r2SCAN-D4//ωB97X-D3(BJ) predicts that the gas-phase EI fragmentation TaHCl3 + e⁻ → [TaCl3]⁺ + H + 2e⁻ (remark: not checked against measurements) has a thermochemical onset at 0 K of 10.29 eV.

rev-vdW-DF2 gives MoO(acac)2(OH) adsorbed on Mo(110) (acac: acetylacetonate) (remark: some starts fell apart, so it may be short-lived) a largest Mo-O bond length inside the adsorbate of 2.24 Å and a largest C-O bond length inside the adsorbate of 1.41 Å.

transition-state theory on rev-vdW-DF2//r2SCAN+rVV10 (no better than guessing on published processes) gives the initial uptake of RuO4 with no inhibitor on pristine Ru(0001) compared to a-SiO2 with a surface OH density of 4.1 per nm² (at 10 Pa precursor) (remark: this method missed its lab check on sticking probabilities; first steps on ideal surfaces, not a film's selectivity; one patch of a glass that a learned potential made; the limits are for a further step that takes 1 s or no time; the slab has a lower form; this approach missed its lab check on selectivity; uptake on Ru(0001) may be too high) a lower limit of log10 of the uptake-rate ratio Ru(0001)/SiO2 at 150 °C of 12.2, a lower limit of log10 of the uptake-rate ratio Ru(0001)/SiO2 at 250 °C of 10.7, a lower limit of log10 of the uptake-rate ratio Ru(0001)/SiO2 at 350 °C of 9.6, an upper limit of the common logarithm of the uptake rate on Ru(0001) divided by that on SiO2, 150 °C of 24.7, an upper limit of the common logarithm of the uptake rate on Ru(0001) divided by that on SiO2, 250 °C of 23.1 and an upper limit of the common logarithm of the uptake rate on Ru(0001) divided by that on SiO2, 350 °C of 21.9.

DD-PBE0 on HSE06 geometries predicts that the point defect Ni(In) in bixbyite indium sesquioxide (charge 0, spin 1/2, on the In site with 6 O at a mean 2.18 Å, about Ci symmetry, nucleus: Ni with 6 O at 1.96 to 2.18 Å, part of the defect and with the most spin) (remark: not checked against measurements) has a NQCC of ⁶¹Ni of -34.0 MHz.